The initial uptake of tetrakis(dimethylamido)zirconium after the inhibitor bis(dimethylamino)dimethylsilane (100 Pa; a full layer wherever it stays) on pristine Cu(111) against hydroxylated m-ZrO2(-111) carrying 4.5 μ-OH per nm² (precursor pressure of 10 Pa) was studied in transition-state theory on rev-vdW-DF2//r²SCAN+rVV10 (no better than guessing on published processes) (remark: this method missed its lab check on sticking probabilities; first steps on ideal surfaces, not a film's selectivity; this approach missed its lab check on selectivity; uptake on Cu(111) may be too high; uptake on ZrO2 may be too low), where its log10 of the uptake rate on Cu(111) over that on ZrO2 (150 °C) equals 55.9.